{"compound": "rocksalt TlBr", "space_group": "Fm-3m", "measured": "TlBr (Pm-3m): zone-centre TO phonon = 43 cm⁻¹ (infrared reflectivity oscillator fit)", "method": "DFT (r2SCAN)", "remark": "without LO-TO splitting", "maximum zone-center phonon frequency (no LO-TO splitting) [cm⁻¹]": 56}
{"compound": "orthorhombic Hf2N2S", "space_group": "Immm", "method": "DFT (r2SCAN)", "average volume per atom [Å³/atom]": 16.4}